DFT results

With DFT (r2SCAN), we obtain for Cr3Nb2Ni7P11S2 (P3m1, no. 156) a total magnetic moment per atom of 0.0 μ_B/atom.